crystal & symmetry & system & method & remark & result \\
\hline
HfO2 & Pca21 & Ti on Hf's site next to interstitial O, in its lowest form at each charge & r2SCAN meta-GGA & not checked against measurements & lowest principal value of the force dipole tensor at defect charge q = 0 (positive when it dilates the crystal) 0.7 eV; second-largest principal component of the elastic dipole tensor for charge state 0 (positive if the defect expands the lattice) 5.8 eV; elastic dipole tensor, max. principal value (q = 0, > 0 for expansion) 9.7 eV \\
gallium nitride & - & N-site vacancy (VN), net magnetization 1 μB (q = +2), 0 μB (q = +1) & r2SCAN + one-dimensional multiphonon theory with HSE06 coupling & one charge is never the lowest (negative U); one charge would lose its carrier to a band; from an extrapolated curve; other routes probably dominate; such values missed their lab check badly, and real capture can be far faster & direct multiphonon electron capture cross-section at room temperature, charge state +2 1e-20 cm² \\
amorphous Si3N4 with 4.3 NH2 and 4.3 NH per nm² & - & reaction [C2H3O2]* + TiCl4 → Cl* + [C2H3O2]TiCl3 at a full inhibitor layer of acetic acid (bound by AcOH + NH2* → C2H3O2* + NH3; 4.3 per nm²), less one molecule per cell,, 1.16 nm² cell, gas at 10 Pa & transition-state theory on rev-vdW-DF2//r2SCAN+rVV10 & not checked against measurements; its edge-sharing tetrahedra may be unusually reactive; one patch of a glass that a learned potential made; the slab has a lower form; with estimated vibrations & lg(r_net / s⁻¹) per site, competing pathways excluded, T = 150 °C -11.7; lg(r_net / s⁻¹) per site, competing pathways excluded, T = 250 °C -8.8; lg(r_net / s⁻¹) per site, competing pathways excluded, T = 350 °C -7.4 \\
amorphous Al₂O₃ with 7.2 OH groups/nm² & - & F atom (bonded to Si; accepting an H bond from O; one of 2 alike) of intact adsorbed SiF2, adsorbed at an areal density of 0.90/nm² & r2SCAN ΔSCF on r2SCAN+rVV10 geometries & not checked against measurements; one small patch, and a learned potential made the glass; the surface is metastable, as it has a lower form; a bond of the surface opens & F 1s binding energy shift relative to F bonded to Si in gas-phase SiF₂ -2.46 eV; initial-state contribution to the F 1s core-level shift relative to F bonded to Si in gas-phase SiF₂ -1.23 eV; final-state relaxation contribution to the F 1s chemical shift from fluorine bonded to silicon in the free SiF₂ molecule -1.23 eV \\
AlN (wurtzite), Zn content 8.33% and Si content 8.33% of cation sites & - & (0001) layer biaxially strained by +2%, one Al₄₀Zn₄Si₄N₄₈ quasirandom cell, no configurational averaging & r2SCAN meta-GGA & not checked against measurements & cell parameter a 3.167 angstrom; cell parameter c 4.937 angstrom \\
CH₃CCH on the Al/Co-terminated (110) surface of CoAl & - & - & RPBE//rev-vdW-DF2 & the same calculation in rev-vdW-DF2 missed its lab check & adsorption energy E_ads (negative = bound) -1.99 eV; reaction energy of formation from gaseous CH₄ and gaseous H₂ 2.98 eV \\
silicon-rich a-SiN:H ([H] = 13 at.%, cell composition Si₅₂N₅₆H₁₆) & - & reaction Si-N + H2 → Si-H + H-N of one molecule with one Si-N bond, at one 1.79 Å bond picked as typical, with the attacked Si bonded to 1 H, 2 N and 1 Si, and the leaving N to 3 Si at angles of 108° and 115° to the bond & rev-vdW-DF2 on r2SCAN+rVV10 geometries & the same calculation in r2SCAN+rVV10 missed its lab check on reaction energies; the glass is a bond-switching model & energy of the product minus that of the free molecule plus the empty glass 1.18 eV \\
F-43m InAs containing 2.8×10²⁰ cm⁻³ of Te_As defects (1.56% of As sites) & - & neutral dopants in a periodic supercell, lattice constants fixed at the undoped r2SCAN+rVV10 values, without SOC & LAK on r2SCAN geometries & not checked against measurements & impurity scattering potential for electrons (rms matrix element times cell volume) at q = 0.45 Å⁻¹ and 1.25 eV from the conduction band edge 34 eV Å³ \\
4H-SiC & P63mc & N on C's site next to interstitial F, 4H polytype, charge +1, spin 1/2, on the quasi-cubic site of C, about Cs symmetry, nucleus: C with 4 Si at 1.87 to 1.89 Å, 4.31 Å from the atom with the most spin & r2SCAN on HSE06 geometries & this charge is never the stable one & spin density integrated over the atom's Voronoi cell 0.003 electrons \\
individual Ti atom on the (110) surface of Ta & - & - & r2SCAN+rVV10 & this method missed its lab check on barriers; functionals disagree on its spin & lowest hopping diffusion barrier 0.188 eV \\
clean Pt(111) surface & - & HfCl4 adsorbed on a full inhibitor layer of ethanol (bound by EtOH → C2H5O* + ½ H2; 4.2 per nm²), 1.67 nm² supercell, gas pressure 10 Pa & transition-state theory on rev-vdW-DF2//r2SCAN+rVV10 & not checked against measurements; the reference layer relaxed to a lower form; with estimated vibrations & log10 θ_mol,eq (fractional, non-reactive) at 250 °C -1.9 \\
tungsten cluster containing 6 atoms, supported on copper(100) & - & - & r2SCAN+rVV10 & this method missed its lab check; reactions weren't searched for, so a lower one may exist & ΔE (surface-bond-breaking vs lowest-energy intact configuration) -2.12 eV \\
bixbyite In2O3 & Ia-3 & N on O's site next to Si on In's site, charge +1, spin 1/2, on the In site with 6 O at a mean 2.19 Å, about C1 symmetry, nucleus: In with 1 N at 2.12 Å and 4 O at 2.17 to 2.22 Å, 2.12 Å from the atom with the most spin & HSE06 hybrid DFT & this charge is never the stable one; the sign means little, as η is near 1 & NQCC of ¹¹⁵In 305 MHz; electric field gradient asymmetry parameter 0.98 \\
clean TiN(100) & - & surface Ti atom (bonded to 5 N, and to Si of the adsorbate; 0.1 Å below the adsorbate-free surface's top heavy atom) beside intact adsorbed Si2Cl6, adsorbed at an areal density of 0.86/nm² & RPBE ΔSCF on r2SCAN+rVV10 geometries & its lab check passed, but had no case like this; partly dissociated, with a bond stretched by over 18% & Ti 2p3/2 BE shift from the substrate signal -0.11 eV \\
gas-phase reaction Ga(mmp) → Ga + mmp & - & mmp: 1-methoxy-2-methyl-2-propoxo & a collision-limit estimate on r2SCAN-D4//PBE0-D3(BJ) & not checked against measurements & log10 of the upper limit to the high-pressure-limit rate constant (s⁻¹) at 200 °C -27.7; log10 of the upper limit to the high-pressure-limit rate constant (s⁻¹) at 300 °C -19.9; log10 of the upper limit to the high-pressure-limit rate constant (s⁻¹) at 400 °C -14.4 \\
amorphous InGaZnO_x (In/Ga/Zn molar ratio 1/1/2) & - & O atom (of a hydroxyl; neighbours Zn at 2.03 Å (which has 4 O), Zn at 2.07 Å (4 O), In at 2.27 Å (6 O); H at 0.988 Å; 0.99 Å from the defect) at interstitial H (charge +1; as a hydroxyl; nearest metals Zn at 2.2 Å, Zn at 2.5 Å, Zn at 2.5 Å, In at 2.7 Å and Zn at 3.1 Å) & r2SCAN with a full core hole & such values missed their lab check; a learned potential made the glass & O K-edge XANES onset shift (same atom, with defect minus without) 2.09 eV; defect-induced shift of the same atom's O K-edge absorption centroid 0.99 eV \\